Calculated properties

DFT-PBEsol run on hexagonal Nb₂IrAl₃ in P6₃/mmc, No. 194 finished: density of states within about 0.4 eV of the Fermi energy = 0.529 states/eV per atom
DFT-PBEsol run on NaMgRhH6 in F-43m (remark: without LO-TO splitting) finished: highest phonon wavenumber at q = 0 (without LO–TO splitting) = 1969 cm-1